indium on the phosphorus site near the Al$_{2}$O$_{3}$/indium-terminated InP(001) interface, 4.7 Å into the InP from interface 2, the lower cation-terminated (001) face of InP against Al2O3, at a site bonded to 4 In by TASK (remark: one site in one model; a metastable level in HSE06; includes a wider rearrangement of the stack; not converged with the cell's size; the same calculation in HSE06 missed its lab check) → Fermi level position above the InP VBM where the stable charge state changes between +3 and +1 0.19 eV